Simulation summary

compound	symmetry	system	functional	remark	result
β-Si3N4	P63/m	B on Si's site next to C on Si's site, net spin 2 μB at charge +1 and 1 μB at charge 0, in a metastable form at charge 0	DD-r²SCAN	such values missed their lab check	reorganization energy in charge state +1, from the optimized geometry of charge state 0 1.02 eV; mean number of phonons emitted (Huang–Rhys factor) on relaxing in charge state +1 from the charge 0 geometry 16; effective phonon energy at charge +1, +1/0 configuration coordinate 58 meV; reorganization energy in charge state 0, from the optimized geometry of charge state +1 1.16 eV; mean number of phonons emitted (Huang–Rhys factor) on relaxing in charge state 0 from the charge +1 geometry 17; effective phonon energy at charge 0, +1/0 configuration coordinate 64 meV
zinc-blende GeSi	F-43m	Mn on Ge's site	DD-RSH-CAM	unreliable, as a larger cell changes the relaxation energy greatly; this method missed its lab check on levels	Franck-Condon shift d<sub>FC</sub> for capture of an electron by a center of charge 0 0.12 eV
zinc-blende ZnS	#216	S-site vacancy (V<sub>S</sub>), net magnetization 1 μB (q = +1), 0 μB (q = 0)	HISS	one charge is never the lowest (negative U); such values missed their lab check	reorganization energy in charge state +1, from the optimized geometry of charge state 0 1.45 eV; reorganization energy in charge state 0, from the optimized geometry of charge state +1 1.29 eV
monoclinic HfO<sub>2</sub>	-	complex of a Nb substitutional on Hf and a H interstitial (Nb<sub>Hf</sub>–H<sub>i</sub>), net spin moment: 0 μB for charge +2, 1 μB for charge +1, metastable defect configuration for charge +1	DD-r²SCAN	the pair isn't bound at some charges; such values missed their lab check	reorganization energy in charge state +2, from the optimized geometry of charge state +1 0.95 eV; mean number of phonons emitted (Huang–Rhys factor) on relaxing in charge state +2 from the charge +1 geometry 15; effective phonon energy at charge +2, +2/+1 configuration coordinate 57 meV; reorganization energy in charge state +1, from the optimized geometry of charge state +2 0.97 eV; mean number of phonons emitted (Huang–Rhys factor) on relaxing in charge state +1 from the charge +2 geometry 16; effective phonon energy at charge +1, +2/+1 configuration coordinate 56 meV
monoclinic ZrO<sub>2</sub>	#14	Ni substitutional on Zr (Ni<sub>Zr</sub>), net magnetization 1 μB (q = -1), 2 μB (q = -2)	DD-r²SCAN	such values missed their lab check	reorganization energy in charge state -1, from the optimized geometry of charge state -2 1.00 eV; mean number of phonons emitted (Huang–Rhys factor) on relaxing in charge state -1 from the charge -2 geometry 20; effective phonon energy at charge -1, -1/-2 configuration coordinate 42 meV; reorganization energy in charge state -2, from the optimized geometry of charge state -1 1.24 eV; mean number of phonons emitted (Huang–Rhys factor) on relaxing in charge state -2 from the charge -1 geometry 27; effective phonon energy at charge -2, -1/-2 configuration coordinate 41 meV
Si<sub>2</sub>N<sub>2</sub>O	#36	P substitutional on Si (P<sub>Si</sub>), net magnetization 0 μB (q = +1), 1 μB (q = 0)	DFT-HSE06	one charge is never the lowest (negative U); from an extrapolated curve; such values missed their lab check	reorganization energy in charge state 0, from the optimized geometry of charge state +1 2.31 eV; mean number of phonons emitted (Huang–Rhys factor) on relaxing in charge state 0 from the charge +1 geometry 44
α-quartz GeO2	P3121	Mg on Ge's site, net spin 1 μB at charge +1 and 0 μB at charge 0	HISS	it has rearranged away from the named sites; the same atoms are lower as another defect; such values missed their lab check	reorganization energy in charge state +1, from the optimized geometry of charge state 0 1.45 eV; mean number of phonons emitted (Huang–Rhys factor) on relaxing in charge state +1 from the charge 0 geometry 38; effective phonon energy at charge +1, +1/0 configuration coordinate 33 meV; reorganization energy in charge state 0, from the optimized geometry of charge state +1 1.56 eV; mean number of phonons emitted (Huang–Rhys factor) on relaxing in charge state 0 from the charge +1 geometry 36; effective phonon energy at charge 0, +1/0 configuration coordinate 38 meV
ZnO	-	complex of a Ga substitutional on Zn and a Zn-site vacancy (Ga<sub>Zn</sub>–V<sub>Zn</sub>), net magnetization 1 μB (q = 0), 0 μB (q = -1)	DD-r²SCAN	such values missed their lab check	reorganization energy in charge state 0, from the optimized geometry of charge state -1 0.75 eV; mean number of phonons emitted (Huang–Rhys factor) on relaxing in charge state 0 from the charge -1 geometry 23; effective phonon energy at charge 0, 0/-1 configuration coordinate 27 meV; reorganization energy in charge state -1, from the optimized geometry of charge state 0 0.98 eV; mean number of phonons emitted (Huang–Rhys factor) on relaxing in charge state -1 from the charge 0 geometry 26; effective phonon energy at charge -1, 0/-1 configuration coordinate 33 meV